Within HSE06, AgGa2AsSeS (space group C2221) is found to have a computed band gap of 1.1 eV.
Within HSE06, Mg₄Rh₅Ge(110) surface (space group No. 123) (t_film = 4.3 Å) is found to have a computed band gap of 0.0 eV.
Within PBEsol, MgGaAs (space group No. 5) (remark: doubtful: the gap is so narrow that the bands may be crossed or inverted) is found to have a computed band gap of 0.1 eV.
Within r²SCAN, Sr₂LaYO₈ (space group No. 8) is found to have a computed band gap of 0.0 eV.